Simulation summary

At the r²SCAN+rVV10 level, the reaction O-[C3H9Si]* + HfCl4 → O-HfCl3* + [C3H9Si]Cl at a full inhibitor layer of (dimethylamino)trimethylsilane (bound by SiMe3(NMe2) → SiC3H9* + C2H6N*; 0.7 per nm²) on dried a-SiO₂ substrate with strained Si exposed at the surface and free OH at 1.4 groups/nm² (supercell area of 1.45 nm²) (remark: one patch of a glass that a learned potential made; the slab has a lower form) shows a Bader atomic charge of the O atom taking part in the reaction, at the transition state of -1.55 e, a Bader atomic charge of the Si atom taking part in the reaction, at the transition state of 2.87 e, a Bader atomic charge of the Hf atom taking part in the reaction, at the transition state of 2.49 e and a Bader atomic charge of the Cl atom taking part in the reaction, at the transition state of -0.67 e.